| Formula | Case | Theory | Remark | ²⁹Si Fermi contact term [MHz] | ²⁹Si dipolar hyperfine coupling T (A∥ = a_iso + 2T) [MHz] |
|---|---|---|---|---|---|
| Si | C on a lattice site paired with Pt on a lattice site (C_Si–Pt_Si), charge -1, spin 1/2, about Cs symmetry, nucleus: Si with 4 Si at 2.35 to 2.37 Å, 5.96 Å from the atom with the most spin, mean of 2 alike | DFT-HSE06 | the isotropic part lacks core polarization | -22.6 | -2.18 |